compound	symmetry	functional	principal refractive index at 589 nm (axis close to the bc-plane normal)	n_b(589 nm)	index of refraction at 589 nm for light polarized 3° from the c-axis
Ag2Ga2TeSe3	C2, monoclinic	r2SCAN+rVV10 shifted to the HSE06 gap	3.05	3.13	3.17